## triclinic NbZr3Hf (space group P-1, no. 2), (010) face, 14.0 Å film
DFT-HSE06 results
remark: doubtful: it includes the strain energy of another functional's geometry
E_surf: 1.75 J/m2

## Fe4Pd4Ni5 (space group I4/m), (100) surface, 9.4 Å film
AM05 results
remark: doubtful: it includes the strain energy of another functional's geometry
E_surf: 2.40 J/m2

## Zr2SbP (space group P63/mmc), (11-20) surface, 3.8 Å film
DFT-PBEsol results
E_surf: 1.40 J/m2

## tetragonal NiPt4 (space group I4/m, no. 87), (110) face, 12.9 Å film
PET-OMat-S (machine-learned potential) results
E_surf: 2.37 J/m2

## trigonal AgYS2 (space group P3m1, no. 156), (11-20) face, 10.0 Å film
DFT-PBEsol results
E_surf: 0.67 J/m2

## orthorhombic W6V5Ti (space group Immm, no. 71), (001) face, 6.5 Å film
r²SCAN+SOC results
remark: doubtful: it includes the strain energy of another functional's geometry
E_surf: 3.19 J/m2

## orthorhombic Al5Cu2NiIr2 (space group Amm2, no. 38), (010) face, 6.3 Å film
DFT-PBEsol results
E_surf: 1.57 J/m2

## tetragonal AlAu2Ti (space group P4/mmm, no. 123), (110) face, 8.6 Å film
PET-OMat-S (machine-learned potential) results
E_surf: 1.08 J/m2

## hexagonal In2La6Sb (space group P-62m, no. 189), (10-10) face, 22.6 Å film
DFT-r2SCAN results
E_surf: 0.90 J/m2

## monoclinic ZnHg2Te3 (space group Cc, no. 9), (010) face, 6.8 Å film
PET-OMAD-S (machine-learned potential) results
E_surf: 0.24 J/m2

## BaTiO3 (space group C2/m), (001) surface, 6.0 Å film
DFT-r2SCAN results
E_surf: 0.85 J/m2

## imiterite (HgAg2S2), (010) face, 7.9 Å film
DFT-PBEsol results
E_surf: 0.50 J/m2